Calculated properties

We ran r2SCAN+rVV10 on a free-standing (110) film of 5 cation layers cut from α-PbO2-type (Pbcn) TiO2 (indexed on a 4.5 × 5.5 × 4.9 Å cell, bare) (remark: not checked against measurements) and found that its mean bond length of surface oxygen with 2 cation neighbours is 1.84 Å, its average Bader charge of surface O_2c is -1.03 e, its mean bond length of surface oxygen with 3 cation neighbours is 1.96 Å and its average Bader charge of surface O_3c is -1.21 e.
When a free-standing (111) film of 5 cation layers cut from polar orthorhombic (Pca21) ZrO2 (polar axis c, with 1 × (O replaced by N on the positive face and H⁺ added on the negative face) per 46 Å² cell) is calculated with r2SCAN+rVV10 (remark: not checked against measurements), the mean M–(μ_2-O) bond distance on the face with positive bound charge is 2.05 Å, the mean Bader charge q_B of μ_2-O at the surface on the positive side of the polarization is -1.31 e, the mean M–(μ_3-O) bond distance on the face with positive bound charge is 2.16 Å, the mean Bader charge q_B of μ_3-O at the surface on the positive side of the polarization is -1.35 e, the mean M–(μ_4-O) bond distance on the face with positive bound charge is 2.18 Å and the mean Bader charge q_B of μ_4-O at the surface on the positive side of the polarization is -1.36 e.
When a free-standing (011) film of 8 cation layers cut from polar orthorhombic (Pca21) Hf0.5Zr0.5O2 (polar axis c, Hf and Zr in alternate planes, 1×2 cell, with 1 × (O²⁻ added on the positive face and O²⁻ taken off on the negative face) per 75 Å² cell) is calculated with r2SCAN+rVV10 (remark: not checked against measurements), the average metal–oxygen bond distance for O bonded to 2 cations at the negatively poled surface is 2.02 Å, the Bader charge averaged over O atoms bound to 2 cations on the face with negative polarization charge is -1.27 e, the average metal–oxygen bond distance for O bonded to 3 cations at the negatively poled surface is 2.12 Å and the Bader charge averaged over O atoms bound to 3 cations on the face with negative polarization charge is -1.32 e.
When a slab model of the orthorhombic Pca21 HfO2 (011) surface (free-standing, 3 cation layers) (polar c axis, bare surfaces, positive and negative faces defined by the polarization before relaxation) is calculated with r2SCAN+rVV10 (remark: not checked against measurements; the film left that phase as it relaxed, and what it became depends on the search), the mean M–(μ_2-O) bond distance on the face with positive bound charge is 2.01 Å, the mean Bader charge q_B of μ_2-O at the surface on the positive side of the polarization is -1.30 e, the mean M–(μ_3-O) bond distance on the face with positive bound charge is 2.13 Å and the mean Bader charge q_B of μ_3-O at the surface on the positive side of the polarization is -1.30 e.